{"formula": "CuZnBr3", "sg": "#21", "case": "selenium-on-bromine substitution", "xc": "r²SCAN+rVV10, against HSE06's band edges", "energy of the defect's acceptor level (E_VBM = 0) [eV]": 1.45, "depth ΔE of the deepest defect level from the closer of E_c and E_v [eV]": 1.45}
{"formula": "InRhV2O8", "sg": "#12", "case": "nitrogen-on-oxygen substitution", "xc": "r²SCAN, against HSE06's band edges", "energy of the defect's acceptor level (E_VBM = 0) [eV]": 1.68, "depth ΔE of the deepest defect level from the closer of E_c and E_v [eV]": 1.58}
{"formula": "ZnPtV2O8", "sg": "#51", "case": "nitrogen-on-oxygen substitution", "xc": "r²SCAN, against HSE06's band edges", "energy of the defect's acceptor level (E_VBM = 0) [eV]": 1.22, "depth ΔE of the deepest defect level from the closer of E_c and E_v [eV]": 1.22}
{"formula": "SrThI6", "sg": "#163", "case": "hydrogen at an interstitial site", "xc": "r²SCAN+rVV10, against HSE06's band edges", "energy of the defect's acceptor level (E_VBM = 0) [eV]": 2.05, "depth ΔE of the deepest defect level from the closer of E_c and E_v [eV]": 2.02}
{"formula": "Mg2BiI", "sg": "#122", "case": "hydrogen at an interstitial site", "xc": "r²SCAN+rVV10, against HSE06's band edges", "energy of the defect's acceptor level (E_VBM = 0) [eV]": 0.90, "depth ΔE of the deepest defect level from the closer of E_c and E_v [eV]": 0.65}
{"formula": "MgAl2Se4", "sg": "#82", "case": "magnesium antisite on the aluminum site", "xc": "r²SCAN+rVV10, against HSE06's band edges", "energy of the defect's acceptor level (E_VBM = 0) [eV]": 0.96, "depth ΔE of the deepest defect level from the closer of E_c and E_v [eV]": 0.96}
{"formula": "LuAgTe2", "sg": "#113", "case": "silver vacancy", "xc": "a hydrogen-like model (on r²SCAN+rVV10's band mass)", "remark": "a hydrogen-like estimate", "energy of the defect's acceptor level (E_VBM = 0) [eV]": 0.02, "depth ΔE of the deepest defect level from the closer of E_c and E_v [eV]": 0.02}
{"formula": "Rb2Sn2O3", "sg": "#166", "case": "nitrogen-on-oxygen substitution", "xc": "r²SCAN, against HSE06's band edges", "energy of the defect's acceptor level (E_VBM = 0) [eV]": 0.65, "depth ΔE of the deepest defect level from the closer of E_c and E_v [eV]": 0.65}
{"formula": "Zr2ON2", "sg": "Ibca", "case": "Sc on Zr's site", "xc": "a hydrogen-like model (on r²SCAN's band mass)", "remark": "a hydrogen-like estimate", "energy of the defect's acceptor level (E_VBM = 0) [eV]": 0.01, "depth ΔE of the deepest defect level from the closer of E_c and E_v [eV]": 0.01}
{"formula": "CuZn2AlS4", "sg": "#62", "case": "phosphorus-on-sulfur substitution", "xc": "r²SCAN+rVV10, against HSE06's band edges", "energy of the defect's acceptor level (E_VBM = 0) [eV]": 1.02, "depth ΔE of the deepest defect level from the closer of E_c and E_v [eV]": 1.02}